{"formula": "Fe3PtNi4", "sg": "C2/m", "xc": "DFT (LDA)", "net magnetic moment μ [μB per atom]": 1.33}
{"formula": "FeIr3Ga2", "sg": "P4/mmm", "case": "ε_biax = +2% in the (110) plane", "xc": "DFT-PBEsol", "net magnetic moment μ [μB per atom]": 0.66}
{"formula": "alpha-O", "sg": "C2/m", "case": "under biaxial strain of -4.5% in the (100) plane, other dimensions fixed", "xc": "HSE06+D3(BJ)", "net magnetic moment μ [μB per atom]": 1.00}
{"formula": "Fe2CoNiGe8", "sg": "Immm", "case": "ε_biax = +1.6% in the (010) plane", "xc": "hybrid DFT (HSE06)", "net magnetic moment μ [μB per atom]": 0.18}
{"formula": "LaNd2SnO", "sg": "P4/mmm", "case": "+2% biaxial strain in the (001) plane, other dimensions held", "xc": "DFT-PBEsol", "remark": "doubtful: the cells may be in different spin or electronic states, so their differences needn't come from the stated change", "net magnetic moment μ [μB per atom]": 1.61}
{"formula": "HfZrMoTiO8", "sg": "P222", "case": "uniaxially strained by +1.6% along [010]", "xc": "hybrid DFT (HSE06)", "net magnetic moment μ [μB per atom]": 0.17}
{"formula": "Fe2Pt3Ni3", "sg": "Cm", "xc": "DFT-PBEsol", "net magnetic moment μ [μB per atom]": 1.02}
{"formula": "CoPd4Zn", "sg": "P4/mmm", "case": "under 3 GPa", "xc": "DFT-PBEsol", "net magnetic moment μ [μB per atom]": 0.45}
{"formula": "MnPd5Si", "sg": "P4/mmm", "case": "ε_biax = +2.4% in the (001) plane", "xc": "TPSS", "net magnetic moment μ [μB per atom]": 0.60}
{"formula": "CsRbCdNiF6", "sg": "F-43m", "case": "AFM stacking of FM (111) layers", "xc": "AM05", "net magnetic moment μ [μB per atom]": 0.00}
{"formula": "NbWRu2Co2", "sg": "Imm2", "xc": "DFT (LDA)", "net magnetic moment μ [μB per atom]": 0.00}
{"formula": "NbCo2", "sg": "P6_3/mmc", "case": "ε_biax = -3% in the (10-10) plane", "xc": "hybrid DFT (HSE06)", "net magnetic moment μ [μB per atom]": 1.52}